Simulation summary

According to MACE-MPA-0 (machine-learned potential), TaNb3Mn2In2 [I4/mmm, no. 139] has a bulk modulus of 127 GPa.
At the PBEsol level, NbV2Mo [P4/mmm, no. 123] shows a bulk modulus of 209 GPa.
According to MACE-MPA-0 (machine-learned potential), CaPd2Au4 [I4/mmm, no. 139] has a bulk modulus of 102 GPa.
According to PBEsol, Sc4GeBiTe2 [P2/m, no. 10] has a bulk modulus of 70 GPa.
At the PBEsol level, Zr2MoN3 [C2/m] shows a bulk modulus of 295 GPa.
According to PBEsol, Sc3Ta2NbC6 [C2/m, no. 12] has a bulk modulus of 245 GPa.
At the r2SCAN level, Mo3W [Fm-3m] shows a bulk modulus of 284 GPa.
According to r2SCAN, Cs3BAs2 [C2/c] has a bulk modulus of 15 GPa.
At the PBEsol level, Ti5Zn2Ga5 [C2/m, no. 12] shows a bulk modulus of 123 GPa.
At the PBEsol level, Ba3LaO4 [C2/m, no. 12] shows a bulk modulus of 86 GPa.
At the MACE-MPA-0 (machine-learned potential) level, MnFePtNi3 [P4mm] shows a bulk modulus of 171 GPa.
According to PET-OMat-S (machine-learned potential), CoCu5Al4 [C2/m, no. 12] has a bulk modulus of 120 GPa.